r2SCAN gives an O atom (bonded to 1 Ga and 3 Zn; 3.05 Å from the defect) at an O vacancy holding two H (charge 0; as two H on metals; the missing O was bonded to 1 In and 2 Ga; nearest metals Ga at 1.6 Å, In at 2.2 Å, Ga at 2.5 Å, Zn at 2.9 Å and Ga at 3.6 Å) in amorphous InGaZnO4 of low density (5.53 g/cm³) (remark: such values missed their lab check; a learned potential made the glass) a ¹⁷O C_Q of -1.46 MHz and an electric field gradient asymmetry parameter of 0.84.